Simulation summary

ordered GaTe₀.₅Se₀.₅ in P6₃mc; r2SCAN+D4; formation energy -0.5 eV per atom
C₂La₆SnZn in P4/mmm, using the La₆ZnGeC₂ cell parameters; PBEsol; mean distance to the nearest neighbour 2.751 Å; mean distance from the Sn site to its 12 nearest neighbours 3.622 Å